compound  symmetry  system  functional  Sb isomer shift δ (vs. InSb) [mm/s]  e²qQ for Sb [mm/s]  Sb-site Vzz [×10²¹ V/m²]  (Vxx − Vyy)/Vzz at the Sb site
chalcopyrite MgSnSb2  -  recoil-free γ-ray resonance absorption by antimony-121  r²SCAN+rVV10  0.28  14.63  -33.4  0.66
rhombohedral Zn2InSbO6  #146  recoil-free γ-ray resonance absorption by antimony-121  r2SCAN  7.88  -0.24  0.56  0.00
tetragonal Nb8PdSi2Sb4  #121  recoil-free γ-ray resonance absorption by antimony-121  r2SCAN  2.35  -2.66  6.07  0.12
rhombohedral MgCu9Sb2  #166  recoil-free γ-ray resonance absorption by antimony-121  r2SCAN  -1.86  -1.59  3.63  0.00
HgBiSb  I4mm  121Sb Mössbauer spectrum  r²SCAN+rVV10  -3.04  3.32  -7.58  0.00
tetragonal Pd5SbAs  #123  recoil-free γ-ray resonance absorption by antimony-121  r2SCAN  0.97  -0.94  2.15  0.00
trigonal Sr3Ga3SbSi2O14  #150  recoil-free γ-ray resonance absorption by antimony-121  r2SCAN  8.39  1.63  -3.71  0.00
monoclinic PdSbTe4  #10  recoil-free γ-ray resonance absorption by antimony-121  r²SCAN+rVV10  -3.80  -2.33  5.31  0.83